| Formula | Symmetry | Case | Functional | Remark | Result |
|---|---|---|---|---|---|
| C5 Ta2 Ti3 | R-3m, no. 166 | neutral vacancy on the carbon sublattice (next to 6 Ti), supercell size: 40 atoms | DFT-PBEsol | - | electronic density of states near the Fermi level (within about 0.4 eV) 0.282 states/eV per atom |
| cubic perovskite BaNbO3 | - | - | DFT (LDA) | doubtful | electronic density of states near the Fermi level (within about 0.4 eV) 0.284 states/eV per atom |
| CuMnO2F2 | Cmmm | - | HSEsol | - | electronic density of states near the Fermi level (within about 0.4 eV) 0.133 states/eV per atom; electron spin polarization in an energy window around EF 100 %; largest local magnetic moment (spin contribution) 3.257 Bohr magnetons |
| Ag1 As8 La4 Ni6 Pd1 | I-42m, no. 121 | - | DFT-r2SCAN | doubtful: the average over energy may be far from the value at the Fermi level itself, and can even change the other way | electronic density of states near the Fermi level (within about 0.4 eV) 0.450 states/eV per atom |
| alpha′-Ag3In | Pm-3m, no. 221 | ruthenium-for-silver substitution, on 1 of 24 sublattice sites | DFT-HSE06 | - | electronic density of states near the Fermi level (within about 0.4 eV) 0.310 states/eV per atom |
| As1 Bi1 Sc2 Zr2 | I4mm, no. 107 | phosphorus-for-bismuth substitution, on 1 of 5 sublattice sites | DFT-HSE06 | - | electronic density of states near the Fermi level (within about 0.4 eV) 0.676 states/eV per atom |
| Ba1 Gd1 O3 | R-3c, no. 167 | neutral vacancy on the gadolinium sublattice, supercell size: 30 atoms | DFT-PBEsol | - | electronic density of states near the Fermi level (within about 0.4 eV) 0.591 states/eV per atom; electron spin polarization in an energy window around EF 87.82 %; net spin magnetic moment per cell 26 Bohr magnetons; largest local magnetic moment (spin contribution) 6.562 Bohr magnetons |
| C1 Ge1 Si2 | Cm, no. 8 | neutral vacancy on the silicon sublattice (site 6 of 8), supercell size: 48 atoms | GFN1-xTB (tight binding) | - | electronic density of states near the Fermi level (within about 0.4 eV) 0.211 states/eV per atom |
| Cr2 Fe1 O8 Sr1 | P-3, no. 147 | nitrogen-for-oxygen substitution (1-fold site), on 1 of 24 sublattice sites | DFT-r2SCAN | - | electronic density of states near the Fermi level (within about 0.4 eV) 0.184 states/eV per atom; electron spin polarization in an energy window around EF -98.46 %; net spin magnetic moment per cell 13 Bohr magnetons; largest local magnetic moment (spin contribution) 3.777 Bohr magnetons |
| MnFeCoPd | P4mm | - | DFT-PBEsol | - | electronic density of states near the Fermi level (within about 0.4 eV) 1.237 states/eV per atom; electron spin polarization in an energy window around EF 12.46 %; largest local magnetic moment (spin contribution) 2.685 Bohr magnetons |
| Ir1 Si7 Y4 | Cmmm, no. 65 | small pair separation | DFT-HSE06 | - | electronic density of states near the Fermi level (within about 0.4 eV) 0.347 states/eV per atom |
| Rh16Al15Sb | Fm-3m | - | DFT-HSE06 | - | electronic density of states near the Fermi level (within about 0.4 eV) 0.352 states/eV per atom |
| Hf2 Se10 V2 Zr1 | C2/m, no. 12 | - | r²SCAN+D3(BJ) | - | electronic density of states near the Fermi level (within about 0.4 eV) 0.387 states/eV per atom; electron spin polarization in an energy window around EF 64.12 %; largest local magnetic moment (spin contribution) 1.476 Bohr magnetons |
| C6 Hf3 Nb1 Ti2 | C2/m, no. 12 | - | HSEsol | - | electronic density of states near the Fermi level (within about 0.4 eV) 0.142 states/eV per atom |
| NbGe2 (niobium digermanide) | P3212, no. 153 | silver-for-germanium substitution, on 1 of 18 sublattice sites | DFT-HSE06 | - | electronic density of states near the Fermi level (within about 0.4 eV) 0.266 states/eV per atom |
| Bi2 Br1 I1 Pb4 | P2/m, no. 10 | - | DFT-r2SCAN | - | electronic density of states near the Fermi level (within about 0.4 eV) 0.057 states/eV per atom; Pb2BiI–Pb2BiBr mixing energy (R-3m endmembers as reference) 5.019 meV per atom |
| Mo3 S5 Se5 Ta2 | P1, no. 1 | bismuth-for-molybdenum substitution (next to 4 S and 2 Se), on 1 of 6 sublattice sites | r²SCAN+rVV10 | - | electronic density of states near the Fermi level (within about 0.4 eV) 0.402 states/eV per atom |
| RuIr3 | C2/m | neutral Ru vacancy, 32-atom cell | DFT-r2SCAN | - | electronic density of states near the Fermi level (within about 0.4 eV) 0.895 states/eV per atom |
| Ba2CuGa3Al4 | C222 | Tl substituting for Ga (5-fold site), 1 in 9 | HSEsol | - | electronic density of states near the Fermi level (within about 0.4 eV) 0.292 states/eV per atom |
| In2GaSb3 | C2/m | Sn substituting for Ga, 1 in 4 | DFT-r2SCAN | - | electronic density of states near the Fermi level (within about 0.4 eV) 0.355 states/eV per atom |
| Hf1 In1 Pd2 | P4/mmm, no. 123 | neutral hafnium on the indium site, supercell size: 32 atoms | DFT-HSE06 | - | electronic density of states near the Fermi level (within about 0.4 eV) 0.352 states/eV per atom |
| Zr2In | P63/mmc | - | DFT-r2SCAN | - | electronic density of states near the Fermi level (within about 0.4 eV) 0.968 states/eV per atom |
| PtCuZn3Sn2 | P63/mmc | neutral Sn vacancy, 42-atom cell | DFT-r2SCAN | - | electronic density of states near the Fermi level (within about 0.4 eV) 0.254 states/eV per atom |
| NiAs-type titanium(II) selenide | P63/mmc, no. 194 | - | TM | - | electronic density of states near the Fermi level (within about 0.4 eV) 0.667 states/eV per atom |
| Ti5TaIn4 | P4/mmm | - | r²SCAN+SOC | - | electronic density of states near the Fermi level (within about 0.4 eV) 0.865 states/eV per atom |
| Ge1 Ta1 W1 | P31m, no. 157 | titanium-for-tantalum substitution, on 1 of 9 sublattice sites | r²SCAN+SOC | - | electronic density of states near the Fermi level (within about 0.4 eV) 0.425 states/eV per atom |
| B4 Nb3 Ti1 | Pmm2, no. 25 | gallium-for-boron substitution (site 4 of 4), on 1 of 16 sublattice sites | DFT-PBEsol | - | electronic density of states near the Fermi level (within about 0.4 eV) 0.306 states/eV per atom |
| Ba4 Ge1 P1 | P4/mmm, no. 123 | - | r²SCAN+SOC | doubtful: the average over energy may be far from the value at the Fermi level itself, and can even change the other way | electronic density of states near the Fermi level (within about 0.4 eV) 0.529 states/eV per atom |
| Ge1 Ni1 Zr4 | I422, no. 97 | - | HSEsol | - | electronic density of states near the Fermi level (within about 0.4 eV) 0.826 states/eV per atom |
| In2 Mg5 Rh1 | Amm2, no. 38 | - | DFT-r2SCAN | - | electronic density of states near the Fermi level (within about 0.4 eV) 0.291 states/eV per atom; Rh3In–Mg3In mixing energy (P63/mmc endmembers as reference) -105.6 meV per atom |
| Au2 Pb1 Y2(1 0 0) surface | P42/mnm, no. 136 | 11.9 Å slab | DFT-PBEsol | - | electronic density of states near the Fermi level (within about 0.4 eV) 0.610 states/eV per atom |
| YbMgSi | Pnma | - | DFT-r2SCAN | doubtful | electronic density of states near the Fermi level (within about 0.4 eV) 4.907 states/eV per atom |